formula, system, functional, remark, result
thermal ALD cycle IrCl₃/purge/NH₃/purge/H₂/purge for Ir growth on Ir(111), "doses: 10 Pa for 2 s then 100 Pa for 10 s then 100 Pa for 10 s, with 5 s purges", a mean-field microkinetic model on rev-vdW-DF2 (worse than guessing on published processes), "this model missed its lab check; self-limited growth; growth may be false, as a reactant would probably just condense", net number of Ir atoms deposited per unit area per cycle at 100 °C 0.63 atoms/nm²; net number of Ir atoms deposited per unit area per cycle at 200 °C 3.7 atoms/nm²
"thermal ALD of IrSi on Si-terminated IrSi(011) (axes b < a < c) from Ir(Me-amd)(CO)2, then Si2Cl6, then H2", "doses: 10 Pa for 2 s then 100 Pa for 10 s then 100 Pa for 10 s, with 5 s purges, Me-amd: N,N'-dimethylacetamidinate", a mean-field microkinetic model on RPBE//rev-vdW-DF2 (worse than guessing on published processes), "this model missed its lab check; growth from the precursor alone may be false; the precursor already loosens a ligand as it lands; the model has no sink for the precursor's carbon, so any that stays limits growth; unlimited, CVD-like growth from an endless supply of gas, off the film's composition, with solid C favoured", net number of Ir atoms deposited per unit area per cycle at 300 °C 6.6 atoms/nm²; net number of Si atoms deposited per unit area per cycle at 300 °C 0.00 atoms/nm²; net number of Ir atoms deposited per unit area per cycle at 400 °C 27 atoms/nm²; net number of Si atoms deposited per unit area per cycle at 400 °C 0.00 atoms/nm²